DFT results

SrPb2S3 (P-3m1), on the lattice of SrPb2Se3 by PBE0-1/3 -> calculated energy band gap 2.87 eV
Ca2PtAuN (P4/mmm) by PBEsol (remark: without LO-TO splitting) -> highest phonon wavenumber at q = 0 (without LO–TO splitting) 821 cm^-1
In$_{2}$BiSbSe$_{4}$ (P2/m, #10), (001) biaxial strain, ε = +0.8% by PET-OMAD-S (machine-learned potential) -> cell volume per atom 26.9 A^3/atom
In3Al2NSb4 (R3m) by MS0 -> DOS within ~0.2 eV of E$_{F}$ 0.143 states/eV per atom